Simulation summary

BaCO3 in C2/m by HSE -> computed band gap 6.03 eV